Crystal	Space group	Case	Theory	Remark	Result	experiment
Sb3AlAs4	P3m1	-	DFT-PBEsol	doubtful	c-axis lattice parameter 18.35 Å	-
PbBaI	R-3m	+3% axial strain in the [11-20] direction	r2SCAN+D3(BJ)	-	c-axis lattice parameter 36.60 Å; calculated density 5.919 g/cm³; mean NN distance 3.312 Å; shortest Ba–neighbor distance in the first coordination shell 3.419 Å; longest Ba bond length in the first coordination shell 3.552 Å; average transverse strain -1.182 %	-
PdAuNiSn2	P3m1	+1% biaxial strain in the (10-10) plane	DFT-r2SCAN	-	c-axis lattice parameter 5.550 Å; calculated density 10.78 g/cm³; mean NN distance 2.654 Å; shortest Au–neighbor distance in the first coordination shell 2.681 Å; longest Au bond length in the first coordination shell 3.314 Å; out-of-plane strain normal to (10-10) -1.287 %	-
MgCd4S4Se	R3m	ε_biax = +1.6% in the (11-20) plane	DFT-r2SCAN	-	c-axis lattice parameter 51.84 Å; calculated density 4.364 g/cm³; mean NN distance 2.542 Å; shortest Cd–neighbor distance in the first coordination shell 2.557 Å; longest Cd bond length in the first coordination shell 2.669 Å; out-of-plane strain normal to (11-20) -1.533 %	-
CdSiF6	R-3	ε_biax = +2% in the (10-10) plane	DFT-HSE06	-	c-axis lattice parameter 13.85 Å; calculated density 3.818 g/cm³; mean NN distance 1.761 Å; shortest F–neighbor distance in the first coordination shell 1.692 Å; longest F bond length in the first coordination shell 1.693 Å; out-of-plane strain normal to (10-10) -0.880 %	-
CsKWO2F4	Cm	-	DFT-r2SCAN	doubtful: two programs disagree under PBEsol	c-axis lattice parameter 4.974 Å	-
Na2K2OSe	P4mm	ε_biax = -0.8% in the (100) plane	DFT-r2SCAN	-	c-axis lattice parameter 7.021 Å; calculated density 2.742 g/cm³; mean NN distance 2.684 Å; shortest Na–neighbor distance in the first coordination shell 2.472 Å; longest Na bond length in the first coordination shell 2.498 Å	-
CdMg4O5	I-4m2	-	DFT-PBEsol	doubtful	c-axis lattice parameter 23.40 Å	-
NbN	P-62m	-	DFT-r2SCAN	-	c-axis lattice parameter 2.907 Å; calculated density 7.745 g/cm³; mean NN distance 2.085 Å; mean Nb–neighbor distance (3 nearest neighbors) 2.128 Å	NbN (fcc, Fm-3m): density = 8.4 g/cm³ (298 K)
ZnCdN12	P1	-	DFT-r2SCAN	doubtful	c-axis lattice parameter 7.327 Å	-
AgPdV2S4	P-3m1	-	DFT-r2SCAN	doubtful: two programs disagree under PBEsol	c-axis lattice parameter 15.18 Å; Ag-site bond length averaged over the 2 nearest neighbours 2.409 Å	-
SnCdLi2Br6	R3	ε_biax = +1.5% in the (10-10) plane	DFT-HSE06	-	c-axis lattice parameter 19.64 Å; calculated density 4.241 g/cm³; mean NN distance 2.739 Å; shortest Cd–neighbor distance in the first coordination shell 2.764 Å; longest Cd bond length in the first coordination shell 2.869 Å; out-of-plane strain normal to (10-10) -1.364 %	-
GaAl3N4	R-3m	-0.75% uniaxial strain along [1-100]	DFT-r2SCAN	-	c-axis lattice parameter 28.33 Å; calculated density 5.064 g/cm³; mean NN distance 2.020 Å; shortest Al–neighbor distance in the first coordination shell 2.009 Å; longest Al bond length in the first coordination shell 2.035 Å; average transverse strain 0.130 %	-
wurtzite GaN	P63mc	+3% biaxial strain in the (10-10) plane	DFT-r2SCAN	-	c-axis lattice parameter 5.339 Å; calculated density 5.865 g/cm³; mean NN distance 1.956 Å; shortest Ga–neighbor distance in the first coordination shell 1.956 Å; longest Ga bond length in the first coordination shell 1.996 Å; out-of-plane strain normal to (10-10) -1.747 %	unstrained GaN (P63mc): density = 6.1 g/cm³ (298 K); unstrained GaN (hexagonal, P63mc): a = 3.189, c = 5.182 Å (300 K)
Ga3Cu2La	P6/mmm	ε_biax = +1.6% in the (10-10) plane	DFT-r2SCAN	-	c-axis lattice parameter 4.168 Å; calculated density 7.464 g/cm³; mean NN distance 2.679 Å; shortest Cu–neighbor distance in the first coordination shell 2.575 Å; longest Cu bond length in the first coordination shell 2.620 Å; out-of-plane strain normal to (10-10) -1.179 %	-
Zn2MgBeS4	P-42m	ε_biax = -1% in the (100) plane	DFT-r2SCAN	-	c-axis lattice parameter 5.208 Å; calculated density 3.240 g/cm³; mean NN distance 2.225 Å; shortest S–neighbor distance in the first coordination shell 2.145 Å; longest S bond length in the first coordination shell 2.403 Å; out-of-plane strain normal to (100) 1.098 %	-